First-principles data

## Nb₂Pd₃Se₈ in Pbam, No. 55, selenium vacancy, 4h position, fractional coordinates 0.07, 0.38, 0.5
r2SCAN with HSE06 band edges results
unpaired electrons (charge +1): 1
unpaired electrons (charge 0): 0.00

## Na2BeSiO4 in P21/c, Na vacancy, site 4e at 0.26 0.68 0.14
r2SCAN with HSE06 band edges results
remark: further charges may be stable
zero phonon line (electron capture at charge 0): 4.69 eV
relaxation energy (electron capture at charge 0): 1.44 eV
mean phonon energy (electron capture at charge 0): 81 meV
lower bound on the Huang Rhys factor (electron capture at charge 0): 17.8
classical barrier to nonradiative capture (electron capture at charge 0): 1.82 eV
emission peak if radiative (electron capture at charge 0): 3.24 eV

## polar orthorhombic HfO₂, Ruᵢ migration, q = +2
RPA+ on HSE06's orbitals results
remark: this method missed its lab check
migration barrier (along [0 0 1]): 3.68 eV

## rhombohedral Al₄C₃, carbon antisite on the aluminum site, Wyckoff site 6c, atomic coordinates 0, 0, 0.13
HSE06 hybrid DFT results
transition level above valence band (+1/0): 1.92 eV
transition level below conduction band (+1/0): 0.24 eV

## InGeTe (0001) surface in R-3m, No. 166, Te-terminated, with In beneath
r2SCAN+rVV10 results
surface energy: 0.1 J/m²

## SiH in P-3m1, No. 164
r2SCAN+rVV10 results
calculated layer band gap: 2.43 eV
calculated layer least direct gap: 2.69 eV

## rhombohedral Bi₂Se₃ in R-3m, No. 166, selenium vacancy, Wyckoff site 6c, atomic coordinates 0, 0, 0.21
r2SCAN+rVV10 with HSE06 band edges results
remark: further charges may be stable
zero phonon line (hole capture at charge 0): 0.44 eV
relaxation energy (hole capture at charge 0): 0.33 eV
mean phonon energy (hole capture at charge 0): 10 meV
lower bound on the Huang Rhys factor (hole capture at charge 0): 33.3
classical barrier to nonradiative capture (hole capture at charge 0): 0.01 eV

## NaZnP in P4/nmm, No. 129, phosphorus self-interstitial
r2SCAN with HSE06 band edges results
emission width at 300 K (hole capture at charge 0): 0.44 eV